Relaxed structures from a DFT study of V at the coincidence interface of Mo(110) with bcc Ta(110)

They can include metastable forms and reference structures, such as a clean host or a free molecule. Learned potentials proposed many of the starting structures, and made any amorphous part.

A periodic cell (Mo54Ta32V), relaxed in r2SCAN with the first 17 atoms held:
87
Lattice="8.1857 0 0 -2.7286 7.7175 0 -0.6268 1.2572 22.9193" pbc="T T T"
Ta 3.364 1.287 19.558
Ta 6.138 2.074 19.581
Ta 0.764 3.126 19.567
Ta 3.575 4.18 19.581
Ta -1.836 4.964 19.558
Ta 0.819 6.128 19.581
Ta 3.491 6.987 19.611
Ta -2.021 7.843 19.581
Mo 5.173 5.881 21.932
Mo 1.683 8.348 21.932
Mo 3.439 3.192 22.01
Mo 6.141 3.328 22.01
Mo -0.281 5.822 22.01
Mo 2.494 5.797 21.977
Mo -1.053 8.415 22.01
Mo 4.36 8.436 21.977
Mo 0.693 3.268 22.154
Mo 0.417 0.719 1.312
Mo 3.183 0.691 1.301
Mo 5.889 0.717 1.312
Mo -0.532 3.321 1.305
Mo 2.237 3.289 1.312
Mo 4.955 3.298 1.319
Mo -1.41 5.874 1.315
Mo 1.336 5.852 1.313
Mo 4.058 5.864 1.291
Mo 1.329 2.003 3.524
Mo 4.056 2.006 3.527
Mo 6.785 2.002 3.527
Mo 0.42 4.58 3.525
Mo 3.146 4.578 3.532
Mo 5.87 4.581 3.531
Mo -0.493 7.148 3.521
Mo 2.241 7.147 3.528
Mo 4.966 7.15 3.532
Mo 0.423 0.713 5.768
Mo 3.143 0.71 5.772
Mo 5.873 0.717 5.758
Mo -0.494 3.294 5.758
Mo 2.236 3.29 5.759
Mo 4.966 3.29 5.757
Mo -1.395 5.872 5.77
Mo 1.323 5.868 5.766
Mo 4.057 5.864 5.757
Mo 1.329 1.995 7.974
Mo 4.046 1.989 7.976
Mo 6.785 2.003 7.981
Mo 0.413 4.59 7.975
Mo 3.145 4.575 7.983
Mo 5.883 4.591 7.983
Mo 2.229 7.147 7.974
Mo 4.979 7.15 7.977
V -0.489 7.152 7.958
Mo 0.444 0.692 10.172
Mo 3.141 0.71 10.166
Mo 5.88 0.711 10.185
Mo -0.481 3.282 10.179
Mo 2.227 3.292 10.185
Mo 4.971 3.298 10.199
Mo -1.399 5.864 10.166
Mo 1.294 5.878 10.174
Mo 4.042 5.869 10.179
Mo 5.8 4.472 12.432
Ta 6.896 1.939 12.473
Ta 1.416 1.992 12.528
Ta 4.119 2.094 12.463
Ta 0.287 4.558 12.497
Ta 3.049 4.662 12.476
Ta 4.999 7.022 12.484
Ta 2.199 7.231 12.524
Ta -0.499 7.131 12.568
Ta -1.848 5.195 14.93
Ta 3.403 1.089 14.973
Ta 6.067 2.188 15.032
Ta 0.714 3.164 15.025
Ta 3.588 3.974 15.035
Ta 0.915 5.983 14.962
Ta 3.558 6.939 15.01
Ta -2.055 8.056 14.961
Ta 7.551 1.197 17.285
Ta 2.093 2.159 17.291
Ta 4.86 3.117 17.266
Ta -0.577 4.094 17.265
Ta 2.166 5.056 17.291
Ta 4.89 6.024 17.264
Ta -0.595 6.982 17.272
Ta 2.114 7.929 17.277

A periodic cell (Mo54Ta32V), relaxed in r2SCAN with the first 17 atoms held:
87
Lattice="8.1857 0 0 -2.7286 7.7175 0 -0.6268 1.2572 22.9193" pbc="T T T"
Ta 3.364 1.287 19.558
Ta 6.138 2.074 19.581
Ta 0.764 3.126 19.567
Ta 3.575 4.18 19.581
Ta -1.836 4.964 19.558
Ta 0.819 6.128 19.581
Ta 3.491 6.987 19.611
Ta -2.021 7.843 19.581
Mo 5.173 5.881 21.932
Mo 1.683 8.348 21.932
Mo 3.439 3.192 22.01
Mo 6.141 3.328 22.01
Mo -0.281 5.822 22.01
Mo 2.494 5.797 21.977
Mo -1.053 8.415 22.01
Mo 4.36 8.436 21.977
Mo 0.693 3.268 22.154
Mo 0.417 0.719 1.313
Mo 3.183 0.691 1.302
Mo 5.889 0.717 1.311
Mo -0.532 3.321 1.304
Mo 2.236 3.289 1.31
Mo 4.955 3.298 1.321
Mo -1.41 5.874 1.315
Mo 1.335 5.852 1.313
Mo 4.057 5.864 1.291
Mo 1.329 2.006 3.524
Mo 4.057 2.008 3.525
Mo 6.786 2.004 3.529
Mo 0.419 4.58 3.526
Mo 3.146 4.578 3.532
Mo 5.869 4.581 3.529
Mo -0.494 7.148 3.521
Mo 2.24 7.146 3.53
Mo 4.965 7.151 3.533
Mo 0.417 0.721 5.758
Mo 3.147 0.717 5.762
Mo 5.874 0.719 5.758
Mo -0.489 3.301 5.769
Mo 2.23 3.297 5.768
Mo 4.966 3.292 5.756
Mo -1.393 5.861 5.769
Mo 1.325 5.858 5.767
Mo 4.055 5.865 5.757
Mo 1.324 2.016 7.975
Mo 4.052 2.001 7.975
Mo 6.79 2.015 7.981
V 0.416 4.582 7.974
Mo 3.136 4.576 7.98
Mo 5.886 4.583 7.979
Mo -0.487 7.143 7.963
Mo 2.231 7.14 7.977
Mo 4.97 7.151 7.978
Mo 0.436 0.701 10.18
Mo 3.146 0.718 10.179
Mo 5.88 0.714 10.185
Mo -0.478 3.291 10.166
Mo 2.219 3.301 10.176
Mo 4.97 3.302 10.197
Mo -1.395 5.853 10.168
Mo 1.298 5.865 10.169
Mo 4.042 5.869 10.178
Mo 5.8 4.475 12.433
Ta 6.896 1.943 12.469
Ta 1.415 1.994 12.528
Ta 4.118 2.096 12.463
Ta 0.287 4.558 12.498
Ta 3.048 4.665 12.476
Ta 4.997 7.025 12.484
Ta 2.199 7.232 12.524
Ta -0.499 7.133 12.566
Ta -1.849 5.193 14.93
Ta 3.403 1.088 14.972
Ta 6.067 2.187 15.029
Ta 0.715 3.163 15.026
Ta 3.589 3.972 15.034
Ta 0.913 5.982 14.964
Ta 3.557 6.938 15.01
Ta -2.054 8.055 14.964
Ta 7.55 1.196 17.284
Ta 2.093 2.157 17.291
Ta 4.86 3.116 17.265
Ta -0.577 4.093 17.265
Ta 2.166 5.055 17.291
Ta 4.89 6.023 17.265
Ta -0.595 6.981 17.273
Ta 2.113 7.928 17.277

A periodic cell (Mo54Ta32V), relaxed in r2SCAN with the first 17 atoms held:
87
Lattice="8.1857 0 0 -2.7286 7.7175 0 -0.6268 1.2572 22.9193" pbc="T T T"
Ta 3.364 1.287 19.558
Ta 6.138 2.074 19.581
Ta 0.764 3.126 19.567
Ta 3.575 4.18 19.581
Ta -1.836 4.964 19.558
Ta 0.819 6.128 19.581
Ta 3.491 6.987 19.611
Ta -2.021 7.843 19.581
Mo 5.173 5.881 21.932
Mo 1.683 8.348 21.932
Mo 3.439 3.192 22.01
Mo 6.141 3.328 22.01
Mo -0.281 5.822 22.01
Mo 2.494 5.797 21.977
Mo -1.053 8.415 22.01
Mo 4.36 8.436 21.977
Mo 0.693 3.268 22.154
Mo 0.418 0.719 1.313
Mo 3.184 0.691 1.302
Mo 5.89 0.717 1.311
Mo -0.531 3.321 1.305
Mo 2.238 3.29 1.31
Mo 4.955 3.298 1.321
Mo -1.41 5.875 1.315
Mo 1.336 5.852 1.313
Mo 4.058 5.864 1.29
Mo 1.329 2.004 3.526
Mo 4.059 2.008 3.525
Mo 6.786 2.003 3.527
Mo 0.421 4.581 3.525
Mo 3.148 4.58 3.534
Mo 5.87 4.582 3.529
Mo -0.493 7.148 3.52
Mo 2.243 7.148 3.528
Mo 4.966 7.151 3.533
Mo 0.413 0.713 5.769
Mo 3.148 0.718 5.762
Mo 5.882 0.714 5.766
Mo -0.492 3.293 5.757
Mo 2.238 3.293 5.759
Mo 4.967 3.293 5.756
Mo -1.405 5.872 5.769
Mo 1.332 5.865 5.757
Mo 4.063 5.872 5.768
Mo 1.321 1.997 7.977
Mo 4.055 2.001 7.975
Mo 6.788 1.996 7.979
Mo 0.417 4.582 7.977
Mo 3.154 4.586 7.982
Mo 5.876 4.592 7.979
Mo -0.497 7.152 7.963
Mo 2.249 7.152 7.974
V 4.971 7.152 7.975
Mo 0.431 0.694 10.167
Mo 3.148 0.719 10.179
Mo 5.892 0.708 10.176
Mo -0.481 3.284 10.178
Mo 2.23 3.295 10.185
Mo 4.974 3.301 10.197
Mo -1.411 5.867 10.168
Mo 1.305 5.875 10.182
Mo 4.05 5.877 10.165
Mo 5.803 4.476 12.431
Ta 6.9 1.944 12.472
Ta 1.418 1.994 12.528
Ta 4.121 2.096 12.462
Ta 0.292 4.561 12.497
Ta 3.053 4.665 12.472
Ta 4.998 7.025 12.485
Ta 2.202 7.233 12.525
Ta -0.498 7.134 12.567
Ta -1.85 5.192 14.929
Ta 3.402 1.089 14.973
Ta 6.065 2.186 15.03
Ta 0.711 3.163 15.025
Ta 3.587 3.973 15.032
Ta 0.912 5.983 14.965
Ta 3.556 6.938 15.01
Ta -2.054 8.054 14.963
Ta 7.55 1.196 17.285
Ta 2.092 2.158 17.291
Ta 4.859 3.117 17.265
Ta -0.578 4.093 17.265
Ta 2.165 5.055 17.29
Ta 4.889 6.023 17.265
Ta -0.596 6.981 17.273
Ta 2.113 7.929 17.277

A periodic cell (Mo54Ta32V), relaxed in r2SCAN with the first 17 atoms held:
87
Lattice="8.1857 0 0 -2.7286 7.7175 0 -0.6268 1.2572 22.9193" pbc="T T T"
Ta 3.364 1.287 19.558
Ta 6.138 2.074 19.581
Ta 0.764 3.126 19.567
Ta 3.575 4.18 19.581
Ta -1.836 4.964 19.558
Ta 0.819 6.128 19.581
Ta 3.491 6.987 19.611
Ta -2.021 7.843 19.581
Mo 5.173 5.881 21.932
Mo 1.683 8.348 21.932
Mo 3.439 3.192 22.01
Mo 6.141 3.328 22.01
Mo -0.281 5.822 22.01
Mo 2.494 5.797 21.977
Mo -1.053 8.415 22.01
Mo 4.36 8.436 21.977
Mo 0.693 3.268 22.154
Mo 0.418 0.719 1.313
Mo 3.184 0.691 1.3
Mo 5.89 0.718 1.312
Mo -0.531 3.321 1.304
Mo 2.238 3.29 1.311
Mo 4.955 3.298 1.321
Mo -1.41 5.874 1.315
Mo 1.335 5.852 1.314
Mo 4.058 5.864 1.29
Mo 1.33 2.005 3.524
Mo 4.059 2.009 3.527
Mo 6.786 2.004 3.527
Mo 0.42 4.58 3.525
Mo 3.148 4.579 3.532
Mo 5.869 4.581 3.529
Mo -0.494 7.147 3.523
Mo 2.242 7.148 3.528
Mo 4.966 7.15 3.533
Mo 0.417 0.72 5.758
Mo 3.149 0.719 5.762
Mo 5.875 0.719 5.758
Mo -0.5 3.299 5.767
Mo 2.238 3.293 5.758
Mo 4.972 3.3 5.769
Mo -1.403 5.86 5.77
Mo 1.33 5.864 5.756
Mo 4.064 5.861 5.767
Mo 1.327 2.006 7.977
Mo 4.061 2.011 7.976
Mo 6.783 2.014 7.979
Mo 0.406 4.58 7.976
Mo 3.155 4.577 7.979
V 5.879 4.584 7.98
Mo -0.495 7.143 7.965
Mo 2.239 7.149 7.976
Mo 4.973 7.139 7.977
Mo 0.435 0.699 10.18
Mo 3.148 0.719 10.18
Mo 5.883 0.714 10.184
Mo -0.489 3.289 10.17
Mo 2.229 3.296 10.185
Mo 4.977 3.308 10.184
Mo -1.409 5.851 10.163
Mo 1.302 5.872 10.182
Mo 4.051 5.864 10.17
Mo 5.8 4.473 12.43
Ta 6.898 1.943 12.472
Ta 1.417 1.994 12.529
Ta 4.12 2.096 12.46
Ta 0.289 4.559 12.497
Ta 3.051 4.665 12.475
Ta 4.998 7.024 12.484
Ta 2.201 7.233 12.525
Ta -0.498 7.133 12.564
Ta -1.85 5.192 14.928
Ta 3.402 1.088 14.972
Ta 6.064 2.186 15.029
Ta 0.71 3.163 15.026
Ta 3.586 3.97 15.032
Ta 0.913 5.982 14.964
Ta 3.558 6.936 15.011
Ta -2.054 8.054 14.963
Ta 7.55 1.196 17.284
Ta 2.092 2.158 17.291
Ta 4.859 3.116 17.265
Ta -0.578 4.093 17.265
Ta 2.166 5.055 17.291
Ta 4.89 6.022 17.265
Ta -0.595 6.981 17.272
Ta 2.113 7.928 17.277

A periodic cell (Mo54Ta32V), relaxed in r2SCAN with the first 17 atoms held:
87
Lattice="8.1857 0 0 -2.7286 7.7175 0 -0.6268 1.2572 22.9193" pbc="T T T"
Ta 3.364 1.287 19.558
Ta 6.138 2.074 19.581
Ta 0.764 3.126 19.567
Ta 3.575 4.18 19.581
Ta -1.836 4.964 19.558
Ta 0.819 6.128 19.581
Ta 3.491 6.987 19.611
Ta -2.021 7.843 19.581
Mo 5.173 5.881 21.932
Mo 1.683 8.348 21.932
Mo 3.439 3.192 22.01
Mo 6.141 3.328 22.01
Mo -0.281 5.822 22.01
Mo 2.494 5.797 21.977
Mo -1.053 8.415 22.01
Mo 4.36 8.436 21.977
Mo 0.693 3.268 22.154
Mo 0.417 0.718 1.313
Mo 3.183 0.691 1.301
Mo 5.889 0.717 1.311
Mo -0.532 3.32 1.305
Mo 2.236 3.289 1.31
Mo 4.954 3.297 1.321
Mo -1.411 5.873 1.314
Mo 1.335 5.852 1.314
Mo 4.057 5.863 1.291
Mo 1.329 2.004 3.524
Mo 4.057 2.007 3.525
Mo 6.784 2.002 3.527
Mo 0.419 4.579 3.525
Mo 3.146 4.576 3.532
Mo 5.867 4.579 3.531
Mo -0.492 7.149 3.523
Mo 2.241 7.147 3.528
Mo 4.965 7.149 3.533
Mo 0.417 0.719 5.758
Mo 3.152 0.723 5.772
Mo 5.867 0.722 5.767
Mo -0.495 3.292 5.758
Mo 2.243 3.286 5.768
Mo 4.96 3.283 5.768
Mo -1.4 5.864 5.76
Mo 1.33 5.864 5.757
Mo 4.056 5.863 5.758
Mo 1.337 2.005 7.975
V 4.051 1.997 7.97
Mo 6.774 2.002 7.979
Mo 0.417 4.58 7.978
Mo 3.148 4.565 7.98
Mo 5.87 4.571 7.983
Mo 4.969 7.15 7.979
Mo -0.482 7.162 7.965
Mo 2.235 7.159 7.974
Mo 0.436 0.7 10.18
Mo 3.151 0.725 10.167
Mo 5.872 0.718 10.176
Mo -0.482 3.28 10.178
Mo 2.237 3.286 10.177
Mo 4.965 3.29 10.185
Mo -1.404 5.857 10.178
Mo 1.303 5.872 10.182
Mo 4.041 5.868 10.178
Mo 5.802 4.474 12.43
Ta 6.897 1.942 12.472
Ta 1.417 1.993 12.528
Ta 4.121 2.097 12.463
Ta 0.29 4.558 12.497
Ta 3.051 4.663 12.475
Ta 4.997 7.024 12.484
Ta 2.199 7.232 12.524
Ta -0.498 7.134 12.565
Ta -1.85 5.194 14.93
Ta 3.402 1.088 14.971
Ta 6.066 2.188 15.031
Ta 0.713 3.163 15.025
Ta 3.588 3.973 15.034
Ta 0.914 5.981 14.964
Ta 3.557 6.939 15.01
Ta -2.056 8.055 14.963
Ta 7.55 1.196 17.285
Ta 2.092 2.157 17.291
Ta 4.859 3.116 17.266
Ta -0.578 4.093 17.265
Ta 2.166 5.055 17.291
Ta 4.889 6.023 17.265
Ta -0.596 6.981 17.273
Ta 2.113 7.928 17.277

A periodic cell (Mo54Ta32V), relaxed in r2SCAN with the first 17 atoms held:
87
Lattice="8.1857 0 0 -2.7286 7.7175 0 -0.6268 1.2572 22.9193" pbc="T T T"
Ta 3.364 1.287 19.558
Ta 6.138 2.074 19.581
Ta 0.764 3.126 19.567
Ta 3.575 4.18 19.581
Ta -1.836 4.964 19.558
Ta 0.819 6.128 19.581
Ta 3.491 6.987 19.611
Ta -2.021 7.843 19.581
Mo 5.173 5.881 21.932
Mo 1.683 8.348 21.932
Mo 3.439 3.192 22.01
Mo 6.141 3.328 22.01
Mo -0.281 5.822 22.01
Mo 2.494 5.797 21.977
Mo -1.053 8.415 22.01
Mo 4.36 8.436 21.977
Mo 0.693 3.268 22.154
Mo 0.418 0.72 1.313
Mo 3.184 0.692 1.3
Mo 5.89 0.718 1.312
Mo -0.53 3.322 1.304
Mo 2.238 3.29 1.311
Mo 4.955 3.299 1.321
Mo -1.409 5.875 1.316
Mo 1.336 5.853 1.314
Mo 4.059 5.865 1.289
Mo 1.331 2.006 3.525
Mo 4.059 2.009 3.525
Mo 6.788 2.005 3.527
Mo 0.422 4.581 3.525
Mo 3.147 4.579 3.534
Mo 5.87 4.582 3.529
Mo 2.244 7.149 3.528
Mo -0.491 7.151 3.521
Mo 4.968 7.153 3.535
Mo 0.424 0.728 5.769
Mo 3.144 0.724 5.771
Mo 5.878 0.72 5.757
Mo -0.484 3.291 5.767
Mo 2.235 3.287 5.769
Mo 4.968 3.292 5.756
Mo -1.396 5.869 5.76
Mo 1.332 5.865 5.757
Mo 4.059 5.867 5.758
V 1.331 2.007 7.972
Mo 4.047 2.002 7.973
Mo 6.798 2.007 7.979
Mo 0.423 4.572 7.975
Mo 3.143 4.567 7.982
Mo 5.881 4.584 7.982
Mo -0.488 7.165 7.963
Mo 2.241 7.152 7.976
Mo 4.979 7.163 7.979
Mo 0.443 0.71 10.169
Mo 3.141 0.727 10.171
Mo 5.885 0.716 10.185
Mo -0.469 3.278 10.17
Mo 2.228 3.288 10.172
Mo 4.975 3.299 10.197
Mo -1.399 5.861 10.177
Mo 1.305 5.874 10.182
Mo 4.046 5.871 10.178
Mo 5.806 4.475 12.43
Ta 6.901 1.943 12.473
Ta 1.421 1.997 12.53
Ta 4.122 2.096 12.463
Ta 0.294 4.56 12.497
Ta 3.056 4.664 12.471
Ta 5.001 7.026 12.484
Ta 2.203 7.233 12.525
Ta -0.496 7.136 12.567
Ta -1.852 5.193 14.93
Ta 3.402 1.09 14.972
Ta 6.063 2.187 15.03
Ta 0.708 3.162 15.026
Ta 3.583 3.972 15.032
Ta 0.911 5.983 14.965
Ta 3.556 6.938 15.011
Ta -2.055 8.053 14.963
Ta 7.549 1.196 17.285
Ta 2.091 2.158 17.291
Ta 4.858 3.116 17.265
Ta -0.579 4.093 17.265
Ta 2.164 5.055 17.291
Ta 4.889 6.022 17.265
Ta -0.596 6.981 17.273
Ta 2.113 7.929 17.278

A periodic cell (Mo54Ta32V), relaxed in r2SCAN with the first 17 atoms held:
87
Lattice="8.1857 0 0 -2.7286 7.7175 0 -0.6268 1.2572 22.9193" pbc="T T T"
Ta 3.364 1.287 19.558
Ta 6.138 2.074 19.581
Ta 0.764 3.126 19.567
Ta 3.575 4.18 19.581
Ta -1.836 4.964 19.558
Ta 0.819 6.128 19.581
Ta 3.491 6.987 19.611
Ta -2.021 7.843 19.581
Mo 5.173 5.881 21.932
Mo 1.683 8.348 21.932
Mo 3.439 3.192 22.01
Mo 6.141 3.328 22.01
Mo -0.281 5.822 22.01
Mo 2.494 5.797 21.977
Mo -1.053 8.415 22.01
Mo 4.36 8.436 21.977
Mo 0.693 3.268 22.154
Mo 0.43 0.736 1.314
Mo 3.197 0.71 1.3
Mo 5.903 0.737 1.313
Mo -0.519 3.339 1.304
Mo 2.249 3.307 1.311
Mo 4.967 3.317 1.32
Mo -1.396 5.892 1.317
Mo 1.349 5.87 1.313
Mo 4.071 5.881 1.289
Mo 1.352 2.034 3.522
Mo 4.08 2.039 3.524
Mo 6.807 2.033 3.528
Mo 0.442 4.61 3.526
Mo 3.168 4.609 3.533
Mo 5.891 4.612 3.53
Mo -0.471 7.178 3.523
Mo 2.263 7.178 3.525
Mo 4.987 7.181 3.534
Mo 0.449 0.764 5.765
Mo 3.181 0.763 5.764
Mo 5.906 0.763 5.763
Mo -0.46 3.338 5.762
Mo 2.27 3.336 5.764
Mo 4.998 3.335 5.761
Mo -1.366 5.912 5.764
Mo 1.362 5.909 5.763
Mo 4.088 5.91 5.761
Mo 1.374 2.059 7.988
Mo 4.097 2.061 7.991
Mo 6.826 2.061 7.994
Mo 0.462 4.636 7.988
Mo 3.186 4.633 7.995
Mo 5.918 4.638 7.99
Mo -0.449 7.207 7.982
Mo 2.275 7.21 7.988
Mo 5.008 7.211 7.99
Mo 0.488 0.775 10.201
Mo 3.202 0.795 10.206
Mo 5.928 0.798 10.207
Mo -0.415 3.348 10.202
Mo 2.294 3.366 10.207
Mo 5.028 3.377 10.217
Mo -1.355 5.923 10.196
Mo 1.359 5.947 10.203
Mo 4.084 5.952 10.201
V 5.894 4.603 12.271
Ta 6.971 2.088 12.501
Ta 4.207 2.217 12.529
Ta 0.382 4.634 12.49
Ta 3.165 4.779 12.502
Ta 5.037 7.136 12.477
Ta 1.503 2.068 12.566
Ta -0.457 7.192 12.585
Ta 2.243 7.338 12.563
Ta -1.92 5.094 14.845
Ta 3.393 1.077 14.981
Ta 0.629 3.145 15.031
Ta 0.868 5.983 14.979
Ta 3.57 6.855 15.015
Ta -2.039 8.01 14.978
Ta 6.051 2.068 15.052
Ta 3.481 3.921 15.055
Ta -0.617 4.078 17.25
Ta 4.89 5.979 17.247
Ta 7.541 1.163 17.288
Ta 2.07 2.143 17.3
Ta 4.84 3.087 17.279
Ta 2.138 5.036 17.294
Ta -0.611 6.963 17.278
Ta 2.104 7.905 17.284

A periodic cell (Mo54Ta32V), relaxed in r2SCAN with the first 17 atoms held:
87
Lattice="8.1857 0 0 -2.7286 7.7175 0 -0.6268 1.2572 22.9193" pbc="T T T"
Ta 3.364 1.287 19.558
Ta 6.138 2.074 19.581
Ta 0.764 3.126 19.567
Ta 3.575 4.18 19.581
Ta -1.836 4.964 19.558
Ta 0.819 6.128 19.581
Ta 3.491 6.987 19.611
Ta -2.021 7.843 19.581
Mo 5.173 5.881 21.932
Mo 1.683 8.348 21.932
Mo 3.439 3.192 22.01
Mo 6.141 3.328 22.01
Mo -0.281 5.822 22.01
Mo 2.494 5.797 21.977
Mo -1.053 8.415 22.01
Mo 4.36 8.436 21.977
Mo 0.693 3.268 22.154
Mo 0.417 0.72 1.313
Mo 3.184 0.692 1.3
Mo 5.889 0.718 1.312
Mo -0.531 3.322 1.303
Mo 2.237 3.291 1.312
Mo 4.955 3.299 1.321
Mo -1.41 5.875 1.316
Mo 1.336 5.853 1.313
Mo 4.058 5.865 1.29
Mo 1.329 2.007 3.524
Mo 4.058 2.009 3.525
Mo 6.785 2.004 3.529
Mo 0.421 4.584 3.527
Mo 3.147 4.581 3.532
Mo 5.869 4.583 3.528
Mo 2.242 7.15 3.529
Mo -0.492 7.151 3.52
Mo 4.965 7.152 3.532
Mo 0.417 0.722 5.758
Mo 3.155 0.716 5.771
Mo 5.87 0.714 5.768
Mo -0.493 3.296 5.758
Mo 2.238 3.296 5.758
Mo 4.966 3.293 5.756
Mo -1.398 5.869 5.76
Mo 1.335 5.874 5.767
Mo 4.051 5.873 5.766
Mo 1.328 2.009 7.977
Mo 4.056 1.995 7.973
Mo 6.778 1.999 7.981
Mo 0.424 4.595 7.978
Mo 3.143 4.59 7.979
Mo 5.877 4.586 7.982
Mo -0.478 7.158 7.963
V 2.238 7.153 7.972
Mo 4.96 7.154 7.976
Mo 0.436 0.702 10.18
Mo 3.156 0.716 10.172
Mo 5.875 0.71 10.171
Mo -0.481 3.287 10.178
Mo 2.23 3.298 10.185
Mo 4.969 3.303 10.196
Mo -1.402 5.864 10.177
Mo 1.31 5.883 10.17
Mo 4.034 5.88 10.169
Mo 5.8 4.48 12.43
Ta 6.895 1.949 12.467
Ta 1.415 1.997 12.528
Ta 4.119 2.098 12.463
Ta 0.289 4.562 12.497
Ta 3.049 4.668 12.476
Ta 4.997 7.03 12.484
Ta 2.201 7.238 12.526
Ta -0.497 7.136 12.567
Ta -1.849 5.19 14.929
Ta 3.403 1.088 14.972
Ta 6.067 2.182 15.028
Ta 0.713 3.162 15.027
Ta 3.588 3.97 15.033
Ta 0.911 5.982 14.965
Ta 3.558 6.933 15.01
Ta -2.053 8.052 14.964
Ta 7.55 1.195 17.284
Ta 2.092 2.157 17.291
Ta 4.859 3.115 17.265
Ta -0.578 4.092 17.265
Ta 2.165 5.054 17.291
Ta 4.89 6.022 17.265
Ta -0.595 6.98 17.273
Ta 2.113 7.927 17.278

A periodic cell (Mo54Ta32V), relaxed in r2SCAN with the first 17 atoms held:
87
Lattice="8.1857 0 0 -2.7286 7.7175 0 -0.6268 1.2572 22.9193" pbc="T T T"
Ta 3.364 1.287 19.558
Ta 6.138 2.074 19.581
Ta 0.764 3.126 19.567
Ta 3.575 4.18 19.581
Ta -1.836 4.964 19.558
Ta 0.819 6.128 19.581
Ta 3.491 6.987 19.611
Ta -2.021 7.843 19.581
Mo 5.173 5.881 21.932
Mo 1.683 8.348 21.932
Mo 3.439 3.192 22.01
Mo 6.141 3.328 22.01
Mo -0.281 5.822 22.01
Mo 2.494 5.797 21.977
Mo -1.053 8.415 22.01
Mo 4.36 8.436 21.977
Mo 0.693 3.268 22.154
Mo 0.418 0.72 1.312
Mo 3.184 0.692 1.302
Mo 5.89 0.718 1.312
Mo -0.531 3.322 1.304
Mo 2.238 3.29 1.311
Mo 4.955 3.299 1.32
Mo -1.41 5.875 1.316
Mo 1.336 5.853 1.312
Mo 4.059 5.865 1.291
Mo 1.329 2.006 3.524
Mo 4.059 2.009 3.525
Mo 6.787 2.004 3.528
Mo 0.42 4.58 3.527
Mo 3.148 4.579 3.532
Mo 5.87 4.581 3.529
Mo -0.492 7.15 3.521
Mo 2.244 7.15 3.53
Mo 4.967 7.152 3.533
Mo 0.412 0.726 5.767
Mo 3.151 0.72 5.761
Mo 5.881 0.727 5.769
Mo -0.497 3.288 5.77
Mo 2.238 3.294 5.758
Mo 4.974 3.288 5.766
Mo -1.398 5.867 5.76
Mo 1.332 5.866 5.757
Mo 4.059 5.868 5.757
Mo 1.32 2.006 7.975
Mo 4.065 2.004 7.973
V 6.787 2.007 7.978
Mo 0.412 4.573 7.978
Mo 3.148 4.577 7.982
Mo 5.881 4.574 7.979
Mo -0.487 7.155 7.964
Mo 2.247 7.162 7.977
Mo 4.969 7.162 7.977
Mo 0.429 0.708 10.173
Mo 3.15 0.722 10.179
Mo 5.889 0.723 10.17
Mo -0.483 3.278 10.165
Mo 2.231 3.295 10.185
Mo 4.982 3.295 10.188
Mo -1.402 5.86 10.177
Mo 1.305 5.875 10.182
Mo 4.046 5.872 10.178
Mo 5.804 4.476 12.43
Ta 6.9 1.945 12.471
Ta 1.418 1.996 12.53
Ta 4.122 2.097 12.462
Ta 0.292 4.56 12.495
Ta 3.054 4.666 12.473
Ta 5 7.029 12.485
Ta 2.203 7.235 12.523
Ta -0.496 7.135 12.566
Ta -1.85 5.192 14.928
Ta 3.401 1.088 14.972
Ta 6.064 2.186 15.029
Ta 0.709 3.163 15.026
Ta 3.586 3.971 15.033
Ta 0.913 5.983 14.965
Ta 3.557 6.937 15.01
Ta -2.055 8.054 14.964
Ta 7.549 1.196 17.285
Ta 2.091 2.157 17.291
Ta 4.859 3.116 17.266
Ta -0.578 4.093 17.266
Ta 2.165 5.054 17.291
Ta 4.89 6.022 17.265
Ta -0.596 6.98 17.273
Ta 2.113 7.928 17.277
